{"compound": "Be2Li10O7", "space_group": "No. 2", "method": "DFT-PBE", "atomic volume [Å^3/atom]": 8.5}
{"compound": "ZrSeCl", "space_group": "P-1", "method": "r2SCAN+rVV10", "formation energy per atom [eV/atom]": -1.75}
{"compound": "WLaBO6", "space_group": "No. 4", "method": "DFT-PBE", "atomic volume [Å^3/atom]": 13.2}
{"compound": "CrNaCl3", "space_group": "No. 62", "method": "r2SCAN+rVV10", "highest magnetic moment on any atom [μB]": 3.44, "saturation magnetisation μ_0M_s [T]": 0.44, "E(lowest non-FM order) − E(FM) [meV per magnetic atom]": 6}